Simulation summary

Within r2SCAN, Si3Ge (P-4m2) with N on 4.17% of the Si sites (1.5×10²¹ cm⁻³) (ordered alloy, periodic array of neutral dopants, site beside 4 Si, at the undoped r2SCAN lattice, site symmetry m, no spin-orbit coupling) (remark: not checked against measurements; another form is close in energy, and other methods may prefer it) is found to have a mag. moment/dopant of 1 Bohr magnetons, an on-site magnetic moment of nitrogen of 0.06 Bohr magnetons and a magnetic moment on the ligands of N of 0.24 Bohr magnetons.

Within LAK on r²SCAN geometries, SnO2 (P42/mnm) with Mo on 3.12% of the Sn sites (8.6×10²⁰ cm⁻³) (periodic array of neutral dopants, at the undoped r2SCAN lattice, no spin-orbit coupling) (remark: not checked against measurements) is found to have a mag. moment/dopant of 1.98 Bohr magnetons, an on-site magnetic moment of molybdenum of 1.69 Bohr magnetons and a magnetic moment on the ligands of Mo of 0.02 Bohr magnetons.

Within LAK on r²SCAN geometries, Ta-substituted beta-Ga₂O₃ (C2/m, Ga-site fraction 1.67%, dopant concentration 6.3×10²⁰ cm⁻³) (ordered array of neutral impurities, 6 nearest-neighbor O, pure host's r2SCAN lattice, spin-orbit coupling neglected) (remark: not checked against measurements) is found to have a mag. moment/dopant of 0.99 Bohr magnetons, an on-site magnetic moment of tantalum of 0.72 Bohr magnetons and a magnetic moment on the ligands of Ta of 0.01 Bohr magnetons.

In-substituted 3C-SiC (F-43m) at a doping level of 1.8×10²¹ atoms/cm³ (3.7% of Si lattice positions) (without spin-orbit coupling, periodic arrangement of neutral dopant atoms, undoped bulk r2SCAN cell dimensions) was studied in r2SCAN (remark: not checked against measurements; its carriers are neither clearly free nor bound), where its mag. moment/dopant equals 0.85 Bohr magnetons, its on-site magnetic moment of indium equals 0.07 Bohr magnetons and its magnetic moment on the ligands of In equals 0.28 Bohr magnetons.

ZnO:Mo (P63mc, [Mo] = 1.2×10²¹ cm⁻³, 2.78% of Zn sites) (periodic dopant array, charge state q = 0, cell fixed to the undoped r2SCAN lattice, local symmetry 3m, no SOC) was studied in LAK on r²SCAN geometries (remark: not checked against measurements), where its mag. moment/dopant equals 2.1 Bohr magnetons, its on-site magnetic moment of molybdenum equals 1.71 Bohr magnetons and its magnetic moment on the ligands of Mo equals 0.16 Bohr magnetons.

Within TASK on r²SCAN+rVV10 geometries, hexagonal 2H-WSe₂ (P63/mmc) with Se sites 1.56% occupied by N (5.0×10²⁰ dopants/cm³) (neutral dopants periodically arranged in the layered bulk, cell fixed to the undoped r2SCAN+rVV10 one, spin-orbit interaction omitted) (remark: not checked against measurements; its carriers are neither clearly free nor bound) is found to have a mag. moment/dopant of 0.79 Bohr magnetons, an on-site magnetic moment of nitrogen of 0.13 Bohr magnetons and a magnetic moment on the ligands of N of 0.05 Bohr magnetons.

Within TASK on r²SCAN geometries, β-Ga₂O₃ (C2/m) with 4.17% Ti occupancy of the Ga sublattice (N_Ti = 1.6×10²¹ cm⁻³) (periodically repeated neutral dopants, site with 6 O neighbors and point symmetry m, r2SCAN lattice constants of the pristine host, no SOC) (remark: not checked against measurements) is found to have a mag. moment/dopant of 1 Bohr magnetons, an on-site magnetic moment of titanium of 0.93 Bohr magnetons and a magnetic moment on the ligands of Ti of -0.10 Bohr magnetons.

crystalline InGaZnO₄ (R3m) at a substitutional Ce doping level of 3.1×10²¹/cm³ (Ga-site fraction 25%) (ordered uncharged dopants in a crystal with separate gallium and zinc layers, r2SCAN-optimized lattice of the undoped material, spin-orbit effects ignored) was studied in HSE06 on r²SCAN geometries (remark: not checked against measurements), where its mag. moment/dopant equals 0.99 Bohr magnetons, its on-site magnetic moment of cerium equals 0.74 Bohr magnetons and its magnetic moment on the ligands of Ce equals -0.04 Bohr magnetons.

GaN:Si (P6_3mc, N_Si = 6.1×10²⁰ cm⁻³, substitutional on 1.39% of the N sublattice) (without spin-orbit coupling, periodic arrangement of neutral dopant atoms, undoped bulk r2SCAN cell dimensions) was studied in TASK on r²SCAN geometries (remark: not checked against measurements), where its mag. moment/dopant equals 1 Bohr magnetons, its on-site magnetic moment of silicon equals 0.20 Bohr magnetons and its magnetic moment on the ligands of Si equals 0.14 Bohr magnetons.

Within LAK on r²SCAN geometries, GaN:Ge (P6_3mc, N_Ge = 6.1×10²⁰ cm⁻³, substitutional on 1.39% of the N sublattice) (without spin-orbit coupling, periodic arrangement of neutral dopant atoms, undoped bulk r2SCAN cell dimensions) (remark: not checked against measurements) is found to have a mag. moment/dopant of 1 Bohr magnetons, an on-site magnetic moment of germanium of 0.28 Bohr magnetons and a magnetic moment on the ligands of Ge of 0.15 Bohr magnetons.

the 2H polytype of MoSe₂ (P63/mmc) with vanadium replacing 12.5% of the molybdenum (2.0×10²¹ dopant atoms per cm³) (neutral dopants periodically arranged in the layered bulk, cell fixed to the undoped r2SCAN+rVV10 one, spin-orbit interaction omitted) was studied in TASK on r²SCAN+rVV10 geometries (remark: not checked against measurements), where its mag. moment/dopant equals 0.70 Bohr magnetons, its on-site magnetic moment of vanadium equals 0.76 Bohr magnetons and its magnetic moment on the ligands of V equals -0.20 Bohr magnetons.

Within HSE06 on r²SCAN geometries, crystalline InGaZnO₄ (R3m) at a substitutional W doping level of 3.1×10²¹/cm³ (Zn-site fraction 25%) (host crystal with unmixed Ga and Zn layers at its undoped r2SCAN lattice constants, regularly spaced neutral dopants on sites with mirror symmetry only, without spin-orbit effects) (remark: not checked against measurements; another form is close in energy, and other methods may prefer it) is found to have a mag. moment/dopant of 2.89 Bohr magnetons, an on-site magnetic moment of tungsten of 2.07 Bohr magnetons and a magnetic moment on the ligands of W of 0.14 Bohr magnetons.

In-substituted 3C-SiC (F-43m) at a doping level of 1.8×10²¹ atoms/cm³ (3.7% of C lattice positions) (without spin-orbit coupling, periodic arrangement of neutral dopant atoms, undoped bulk r2SCAN cell dimensions) was studied in r2SCAN (remark: not checked against measurements), where its mag. moment/dopant equals 0.31 Bohr magnetons, its on-site magnetic moment of indium equals 0.07 Bohr magnetons and its magnetic moment on the ligands of In equals 0.06 Bohr magnetons.

Within TASK on r²SCAN geometries, crystalline InGaZnO₄ (R3m) at a substitutional W doping level of 1.4×10²¹/cm³ (In-site fraction 11.1%) (host crystal with unmixed Ga and Zn layers at its undoped r2SCAN lattice constants, regularly spaced neutral dopants on sites with mirror symmetry only, without spin-orbit effects) (remark: not checked against measurements; dopant states pin the Fermi level, so the carrier count is an estimate) is found to have a mag. moment/dopant of 2.93 Bohr magnetons, an on-site magnetic moment of tungsten of 2.31 Bohr magnetons and a magnetic moment on the ligands of W of -0.11 Bohr magnetons.

Si3Ge (P-4m2) with N on 12.5% of the Ge sites (1.5×10²¹ cm⁻³) (ordered alloy, periodic array of neutral dopants, at the undoped r2SCAN lattice, site symmetry m, no spin-orbit coupling) was studied in TASK on r²SCAN geometries (remark: not checked against measurements; another form is close in energy, and other methods may prefer it), where its mag. moment/dopant equals 1 Bohr magnetons, its on-site magnetic moment of nitrogen equals 0.06 Bohr magnetons and its magnetic moment on the ligands of N equals 0.28 Bohr magnetons.

Within TASK on r²SCAN geometries, 4H-SiC:B (P63mc, [B] = 3.0×10²¹ cm⁻³, 6.25% of C sites) (dopants: neutral and periodic, site: quasi-cubic, neighbors: 4 Si, lattice: undoped r2SCAN, site symmetry: 3m, SOC: off) (remark: not checked against measurements; another form is close in energy, and other methods may prefer it; its carriers are neither clearly free nor bound) is found to have a mag. moment/dopant of 0.52 Bohr magnetons, an on-site magnetic moment of boron of 0.13 Bohr magnetons and a magnetic moment on the ligands of B of 0.08 Bohr magnetons.

GaN:Zn (P63mc, [Zn] = 2.7×10²¹ cm⁻³, 6.25% of Ga sites) (without spin-orbit coupling, periodic arrangement of neutral dopant atoms, undoped bulk r2SCAN cell dimensions) was studied in LAK on r²SCAN geometries (remark: not checked against measurements), where its mag. moment/dopant equals 0.43 Bohr magnetons, its on-site magnetic moment of zinc equals 0.04 Bohr magnetons and its magnetic moment on the ligands of Zn equals 0.26 Bohr magnetons.

4H-SiC:In (P63mc, [In] = 3.0×10²¹ cm⁻³, 6.25% of C sites) (neutral impurity under periodic boundary conditions, hexagonal-layer site surrounded by 4 Si, site-symmetry group 3m, cell held at the undoped r2SCAN lattice, without spin-orbit coupling) was studied in TASK on r²SCAN geometries (remark: not checked against measurements; another form is close in energy, and other methods may prefer it), where its mag. moment/dopant equals 0.11 Bohr magnetons, its on-site magnetic moment of indium equals 0.03 Bohr magnetons and its magnetic moment on the ligands of In equals 0.02 Bohr magnetons.